[r2SCAN + one-dimensional multiphonon theory with HSE06 coupling] monoclinic hafnium oxide in P21/c, Nb–In complex (Nb_Hf–In_Hf), net spin 0 μB at charge 0 and 1 μB at charge -1 (remark: from an extrapolated curve; such values missed their lab check badly, and real capture can be far faster): direct multiphonon capture cross-section at 300 K (electron capture at charge 0) = 6.1e-15 cm²
[r2SCAN meta-GGA] amorphous oxide of In and Ga in the atomic ratio 1:2, O atom (bonded to 4 Ga; 2.73 Å from the defect) at an O vacancy (charge +2; the missing O was bonded to 1 In and 2 Ga; nearest metals Ga at 1.7 Å, Ga at 2.0 Å, In at 2.5 Å, Ga at 3.0 Å and Ga at 3.0 Å) (remark: such values missed their lab check; a learned potential made the glass): quadrupole coupling C_Q of ¹⁷O = -3.04 MHz, field-gradient asymmetry η = 0.83
[harmonic transition-state theory on r2SCAN+rVV10//rev-vdW-DF2] dissociation step O2(a) → 2 O(a) over Ru(0001) with an adlayer of 2.9 PF3 per nm², 1.02 nm² cell (remark: the same calculation in rev-vdW-DF2 missed its lab check on clean surfaces' barriers; any barrier to entering the layer is left out; the saddle is mainly another motion than the bond's breaking): log10 of the reaction probability per collision from the gas (300 °C, if the layer doesn't block it) = 0.0
[r2SCAN meta-GGA] wurtzite AlN in P63mc, W on Al's site, charge +2, 1 unpaired electron: distance from W to N (the 2 nearest N) = 1.91 Å, distance from W to N (the 3rd nearest N) = 1.95 Å, distance from W to N (the 4th nearest N) = 1.97 Å
[DFT (PBEsol)] α-cristobalite SiO2(101) with a single-silanol density of 4.9 nm⁻², band of the Si-O stretch of OH bonded to Si (mixed with the motion of the slab's own bonds; the lower in wavenumber of 2 such; one mode per cell) at the reacting site after the step O-H* + SiH3(NiPr2) → O-SiH3* + HNiPr2, 1.6 nm² cell (remark: another conformer than in r2SCAN+rVV10; the product may have lower forms): mean length of the stretching bonds = 1.638 Å
[HISS] silicon (Si), Si interstitial, net spin 1 μB at charge +1 and 0 μB at charge 0, in a metastable form at charge 0 (remark: one charge is never the lowest (negative U); this method missed its lab check): transition level above valence band (+1/0) = 0.93 eV, transition level below conduction band (+1/0) = 0.49 eV
[HISS] O atom in an interstitial position near the boundary between monoclinic ZrO2(001) and amorphous SiO2, 4.1 Å into the amorphous SiO2 from interface 1, bonded to 2 Si at charge 0, bonded to 2 Si at charge -2 (remark: one site in one model; includes a wider rearrangement of the stack; the defect moves or rebonds away from this site; not converged with the cell's size; its depth differs with its charge; the same calculation in HSE06 missed its lab check): effective correlation energy U (charge -1) = -1.40 eV
[TASK] substitutional Al on an Zr site near the amorphous ZrO2/amorphous Al2O3 interface, 0.7 Å into the amorphous ZrO2 from interface 1, at a site bonded to 7 O (remark: one site in one model; one charge is only metastable; includes a wider rearrangement of the stack; not converged with the cell's size; the same calculation in HSE06 missed its lab check): transition level above valence band of amorphous ZrO2 (0/-1) = -0.18 eV
[HSE06 on r2SCAN+rVV10 geometries] HfO2 (Pca2₁) doped with Ce at 6.25% of the cation sublattice, clamped to the polar phase's (001) plane at +1% biaxial strain, in its own lowest orientation, one quasi-random Hf30Ce2O64 cell (remark: not checked against measurements): computed band gap (counting any defect levels) = 4.0 eV
[r2SCAN meta-GGA] InGaZnO4 (amorphous, low density, 5.24 g/cm³), O atom (bonded to 2 In and 1 Ga; 2.60 Å from the defect) at an O vacancy with one H 2.5 Å away (charge -1; as H on metal; the missing O was bonded to 1 In and 2 Zn; the metals nearest to the vacant site are Zn at 1.2 Å, In at 1.9 Å, Zn at 2.8 Å, Ga at 3.1 Å and Ga at 3.4 Å) (remark: not checked against measurements; a learned potential made the glass; metals trap two of the electrons, and in HSE06 such forms are almost never as stable as charge +1; without the cell's charged background, about 0.2 eV higher per unit of positive charge; with the core hole its sign may differ): initial-state O 1s binding-energy shift (relative to its element's mean in the defect-free film) = -0.28 eV, initial-state O 1s binding-energy shift (relative to the same atom without the defect) = -0.15 eV
[r2SCAN+rVV10] W(CO)6 adsorbed on W(110)-(2×1)-O with 0.5 ML O in threefold hollows, coverage 0.88 per nm², intact (remark: at best metastable, as a reacted form is lower in r2SCAN+rVV10): net Bader charge on the adsorbate = -1.40 e, work function change on adsorption = 0.22 eV
[r2SCAN ΔSCF on r2SCAN+rVV10 geometries] Ge(100)-(2×1), with one OH and one H on each dimer, and every OH on the same side of the row, Zr atom (in C6H18N3Zr; bonded to 3 N, and to O of the surface) of the adsorbed product of the step O-H* + Zr(NMe2)4 → O-Zr(NMe2)3* + HNMe2, coverage 0.78 per nm² (remark: not checked against measurements; the product may have lower forms; less sure for a transition metal in a compound): core-level Zr 3d5/2 binding-energy shift (relative to Zr bonded to 4 N in gaseous Zr(NMe2)4) = -0.14 eV, initial-state part of the Zr 3d5/2 shift (relative to Zr bonded to 4 N in gaseous Zr(NMe2)4) = 0.89 eV, final-state (screening) part of the Zr 3d5/2 shift (relative to Zr bonded to 4 N in gaseous Zr(NMe2)4) = -1.03 eV